At the r2SCAN level, β-GaN (biaxial ε<sub>∥</sub> = +3%, (001) plane) shows an E<sub>strained</sub> − E<sub>unstrained</sub> of 16.23 meV atom⁻¹ and an average in-plane stress (tensile positive) of 7.382 GPa.
At the r2SCAN level, ZrMo5N6 (C2/m) shows a shortest N–X distance (X in the first shell) of 2.146 Å and a longest N bond length in the first coordination shell of 2.280 Å.
At the GFN1-xTB (tight binding) level, W<sub>6</sub>CdSnSe<sub>6</sub> (P-6, #174) shows a density of states within about 0.4 eV of the Fermi energy of 0.185 states/eV per atom.
According to PET-MAD-S 1.6 (machine-learned potential), ZrMoCN (P-3m1) has a lowest zone-centre optic mode frequency (negative when imaginary) of 100.1 cm⁻¹.